Computed values

Compound; Symmetry; Theory; Result
ordered ZnSe0.8Te0.2; No. 160; SevenNet-0 (machine-learned potential); "elastic constant C44 16.32 GPa; Poisson's ratio (Hill average) 0.342; longitudinal speed of sound in a polycrystal 3.922 km/s; transverse speed of sound in a polycrystal 1.921 km/s; elastic Debye temperature 220.5 K"
RuRh3Al4; No. 47; optB88-vdW; formation energy -1.0 eV per atom